DFT results

With LAK, we obtain for α′-Ag3In (Pm-3m, #221) (remark: without LO-TO splitting) a highest Γ-point phonon frequency of 136 cm-1.

With DFT-PBE, we obtain for BTaSi2 (R3m, #160) (under 8 GPa) a unit-cell parameter a of 3.083 Å, a c-axis lattice parameter of 19.30 Å, a crystal density of 7.777 g/cc and a mean NN distance of 2.264 Å.

Calculations on TaRu11 (R32, #155) with PET-MAD-S 1.6 (machine-learned potential) yield a compression modulus of 254 GPa.

Calculations on ordered Hf0.5Zr0.25Ti0.25Si (Pm, #6) (sheared by +2.25% between the [010] and [001] axes) with PET-MAD-S 1.6 (machine-learned potential) yield a strain energy per atom of 3.333 meV per atom and a shear stress τ of 2.899 GPa.